Calculated properties

a-SiO2 at a surface coverage of 4.1 OH/nm², reaction O-H* + O-Pd(hfac)* → (O)2Pd* + Hhfac (later ligand exchange; following O-H* + Pd(hfac)2 → O-Pd(hfac)* + Hhfac; the grafted Pd is bonded to one O and one OH of the surface), calculated in a cell of 1.45 square nanometers; r2SCAN+rVV10 (remark: this method missed its lab check on barriers; may be largely strain; one patch of a glass that a learned potential made); activation barrier from the start of the path 1.39 eV; reverse energy barrier from the product state before desorption 0.08 eV